| formula | symmetry | system | functional | remark | result |
|---|---|---|---|---|---|
| Ta2Zn2Cd2O9 | No. 165 | - | r²SCAN | - | mass density 7.92 g/cm³; decomposition energy ΔE_d (compound minus competing phases) 46 meV/atom; cohesive energy of the solid 5.33 eV/atom |
| layered hexagonal MoMgN2 | - | - | HSEsol | - | calculated E_gap 1.23 eV |
| Ge3Se5F2 | C2221 | - | HSE06+D3 | - | V/N 23.4 Å^3/atom |
| GeSO6Se | No. 198 | As at the Se position | r2SCAN+rVV10, against HSE06's band edges | - | acceptor charge transition level referenced to the VBM 2.44 eV; ionization energy of the deepest defect level, measured from the nearer band edge 2.34 eV |
| Sr9B8O7N12 | No. 6 | - | r2SCAN+rVV10 | - | E_f -1.79 eV/atom |
| Ga2Ir2Tm3Ho5 | No. 216 | - | r²SCAN | - | bulk modulus 73 GPa |
| Bi4Co4Mn2Nb | No. 123 | - | r²SCAN | - | shear modulus G 28 GPa; modulus of elasticity 74 GPa |
| In15Y15LiAsO48 | No. 1 | - | HSE | - | calculated E_gap 4.11 eV |
| CuTbS2 | No. 14 | - | r2SCAN+rVV10 | - | shear modulus G 48 GPa; modulus of elasticity 122 GPa |
| Sn3SrSe4 | No. 166 | - | r2SCAN+rVV10 | - | magnetization M 0.00 μB/atom |
| CaTa2O5(OH)2 | Amm2 | - | HSE | - | calculated min. direct gap 4.55 eV |
| (111) Ti2Si2O7 surface | No. 12 | - | r²SCAN | - | surface energy 1.14 J/m^2 |
| ordered GaAs0.25P0.75 | No. 215 | missing P atom | the study of a defect in DD-RSH-CAM (with r2SCAN's lattice and size correction) | - | E_A − E_VBM of the defect (DD-RSH-CAM) 0.90 eV; DD-RSH-CAM depth of the deepest anion vacancy defect level, measured from the nearer of the VBM and CBM 0.90 eV; depth of the defect donor level below the conduction band edge (DD-RSH-CAM functional) 1.07 eV |
| (112) ordered Ge0.75Si1.25B5 surface | No. 1 | - | r²SCAN | may be polar | surface energy 2.44 J/m^2 |
| TlRhO4H2 | No. 6 | - | r2SCAN+rVV10 | - | bulk modulus 111 GPa |
| HfSr2Te4 | No. 55 | - | r2SCAN+rVV10 | - | V/N 34.6 Å^3/atom |